First-principles data

ordered AgSe0.25S0.75 (Pm) by DFT (r2SCAN) → V/N 20.1 Å³/atom